DFT results

ZrN-gated HfO2/SiO2 bilayer (1.8 nm/0.7 nm) containing 3 cap-plane Zr along with 3 O-plane and 4 contact-plane vacancies / VASP (PBE) / Vth 0.0845 V / log10 of the gate leakage current density -2.95 A/cm² / channel charge density 9.65 10¹²/cm² / effective metal work function 4.29 eV
WC/HfO2 (2.2 nm)/SiO2 (0.75 nm) with 1 C and 2 N in the oxygen plane / our DFT code (PBE) / Vth 0.237 V / log10 of the gate leakage current density -5.71 A/cm² / channel charge density 6.30 10¹²/cm² / effective metal work function 4.45 eV / work of separation per unit area 7.17 J/m2